Simulation summary

crystal & symmetry & case & theory & volume [Å³ per atom] \\
\hline
CuAu-ordered Al0.5Ga0.5N & - & (1,1) superlattice & PET-OMat-S (machine-learned potential) & 11 \\
CuLaAl2 & F-43m, No. 216 & - & MACE-MPA-0 (machine-learned potential) & 20 \\